Crystal & Symmetry & Case & Method & Remark & Result \\
\hline
SrCaZnPAs & Cmc21 & neutral Zn-on-P antisite, 30-atom cell & hybrid DFT (HSE06) & doubtful: the result may have an error that comes from the set-up or the analysis & largest on-site spin moment 0.147 Bohr magnetons \\
Cd$_2$Hg$_4$Zn$_6$Te$_5$Se$_7$ & C2 & - & MACE-MPA-0 (machine-learned potential) & - & isotropic shear modulus μ (Hill approximation) 17.13 GPa; VRH Young's modulus 45.42 GPa; highest Gamma-point phonon wavenumber of the calculated cell 194.3 1/cm; mixing energy relative to CdHg$_2$Zn$_3$Se$_6$ and CdHg$_2$Zn$_3$Te$_6$ in the Pmm2 structure 9.666 meV/atom; polycrystalline Poisson's ratio ν (Hill average) 0.326; aggregate compressional wave velocity V$_P$ 3.290 km/s \\
RuIr5 & P4/mmm & - & DFT (r2SCAN) & - & unit-cell edge length a 2.711 Å; lattice parameter c 11.50 Å; ρ$_{calc}$ 20.87 g/cc; average nearest-neighbor distance 2.699 Å; shortest interatomic distance 2.688 Å \\
Zn$_4$SSe$_3$ & P3m1 & neutral antisite Zn on the S sublattice, 32 atoms per supercell, pure elements as reference & PET-OMat-S+D3(BJ) (machine-learned potential) & - & formation energy 4.6 eV \\
CoPtNi$_2$(100) & I4/mmm & film thickness 5.4 Å & DFT (r2SCAN) & doubtful: it includes the strain energy of another functional's geometry & E$_{surf}$ 2.3 J m-2 \\
Ca$_2$MnO$_4$ & - & film, in (010) orientation,, ≈14-Å-thick layer with the outermost Ca substituted by Pb, indices in the ordered crystal's lattice basis & DFT (PBEsol) & - & average nearest-neighbor distance 2.012 Å; separation of the outermost nuclei along the surface normal 12.89 Å; distance from a substituted site to the nearest host atom in the film 2.204 Å \\
Ir3Sn4 & P-1 & - & DFT (r2SCAN) & - & electronic density of states near the Fermi level (within about 0.4 eV) 0.478 states/eV per atom \\
Au$_6$Sn$_3$Bi(100) & Cmc2$_1$ & film thickness 9.3 Å & hybrid DFT (HSE06) & - & workfunction 4.2 eV \\
BaSrNi$_2$O$_6$ & P$\bar{6}$m2 & - & r2SCAN+rVV10 & doubtful: the cell and its end members may not have kept one structure & mixing energy relative to BaNiO$_3$ and SrNiO$_3$ in the P63/mmc structure 13.29 meV/atom \\
Sr$_2$Ir$_4$InGe$_3$ & P$\bar{4}$m2 & neutral Ir vacancy (site 2 of 3), periodic cell with 30 atoms & hybrid DFT (HSE06) & - & electronic density of states near the Fermi level (within about 0.4 eV) 0.353 states/eV per atom \\
WSnS$_2$Se$_2$ & Cm & - & r2SCAN+rVV10 & - & electronic density of states near the Fermi level (within about 0.2 eV) 0.307 states/eV per atom \\
ScZrRu$_2$ & Fm$\bar{3}$m & neutral antisite Zr on the Ru sublattice, periodic cell with 32 atoms & DFT (r2SCAN) & - & mean outward NN displacement Δr around the defect 0.119 Å; largest displacement of a host atom 0.120 Å \\